compound & space group & theory & range-separation parameter of the model dielectric function [Å⁻¹] \\
\hline
Sc2SO6 & P212121 & a fit to the RPA's screening (on r2SCAN's bands) & 1.49 \\
CdGa₄Sb₄S & R3m & a fit to the RPA's screening (on r2SCAN's bands) & 1.15 \\